crystal; space group; system; functional; remark; total spin moment per cell [μ_B]; max. atomic spin moment ms [μ_B]
PoI4; P-1; sulfur on the iodine site (2-fold site), 1 in 24; r2SCAN+D3(BJ); -; 1; 0.484
WSe2; P-6m2; tantalum on the tungsten site (site 1 of 3), 1 in 12; DFT (r2SCAN); doubtful; 0.172; 0.038
CuMoWNb; F-43m; cobalt on the copper site, 1 in 8; PBE0; -; 2; 2.016
Fr2GeAs2; C2/c; neutral antisite germanium on the arsenic sublattice, 30-atom cell; r2SCAN+D3(BJ)-ATM; -; 1; 0.287
Si; C2/m; neutral Si vacancy (site 2 of 3), 54-atom cell; LMBJ; doubtful: the moment doesn't fit the electron count, so bands are partly filled on this k-mesh; 1; 0.209
Al4Ga2P3As3; P3m1; mercury on the aluminum site (site 4 of 4), 1 in 16; DFT (r2SCAN); doubtful: the moment doesn't fit the electron count, so bands are partly filled on this k-mesh; 0.556; 0.086
ordered Sc0.5Al0.5N; P2/m; cadmium on the aluminum site (site 2 of 2), 1 in 6; WC; doubtful; 0.479; 0.062
β-KP2BiSe6; -; neutral antisite bismuth on the selenium sublattice (site 5 of 6), 40-atom cell; DFT-PBEsol; -; 1; 0.192